Computed values

When NH3/porous h-BN (one molecule, free-standing monolayer, one six-atom ring removed, one H on each of the 6 pore-edge atoms) is calculated with RPBE-D3(0) on r²SCAN+rVV10 geometries (remark: r2SCAN+rVV10 missed its lab check on the few such cases measured; the gas bonds to the opening on its way, and may stay there; the molecule can also react with the sheet; partly strain, at r2SCAN+rVV10's lattice constant), the permeation transition-state energy relative to the gas phase is 0.96 eV and the permeation barrier from the physisorbed state is 1.19 eV. When one H2 molecule on free-standing graphene with a divacancy is calculated with RPBE-D3(0) on r²SCAN+rVV10 geometries (remark: r2SCAN+rVV10 missed its lab check on the few such cases measured; the molecule can also react with the sheet; partly strain, at r2SCAN+rVV10's lattice constant), the permeation transition-state energy relative to the gas phase is 4.49 eV and the permeation barrier from the physisorbed state is 4.55 eV.